Calculated properties

Bi2TiWO8 in P2221, hydrogen in an interstitial position by the study of a defect in HSE06 (with r²SCAN's lattice and size correction) => H_i donor depth below the CBM, calculated with the HSE06 hybrid functional 0.55 eV, distance of the deepest charge transition level from the closer band edge, calculated with HSE06 0.55 eV, formation energy of interstitial H⁺ at the valence band maximum (HSE06, relative to H2 gas) -2.22 eV
TaNb2O4(PO4)2F in P21/c, hydrogen in an interstitial position by the study of a defect in HSE06 (with r²SCAN+rVV10's lattice and size correction) => H_i donor depth below the CBM, calculated with the HSE06 hybrid functional 0.37 eV, distance of the deepest charge transition level from the closer band edge, calculated with HSE06 0.37 eV, formation energy of interstitial H⁺ at the valence band maximum (HSE06, relative to H2 gas) -2.90 eV
TaO2F in Imma, hydrogen in an interstitial position by a hydrogen-like model (on r²SCAN+rVV10's band mass) (remark: a hydrogen-like estimate) => H_i donor depth below the CBM, calculated with the HSE06 hybrid functional 0.01 eV, distance of the deepest charge transition level from the closer band edge, calculated with HSE06 0.01 eV
Ge2ON2 in Cmc21, interstitial H by the study of a defect in HSE06 (with r²SCAN+rVV10's lattice and size correction) => H_i donor depth below the CBM, calculated with the HSE06 hybrid functional 0.72 eV, E_A − E_VBM of the defect (HSE06) 3.88 eV, distance of the deepest charge transition level from the closer band edge, calculated with HSE06 0.72 eV, formation energy of interstitial H⁺ at the valence band maximum (HSE06, relative to H2 gas) -1.87 eV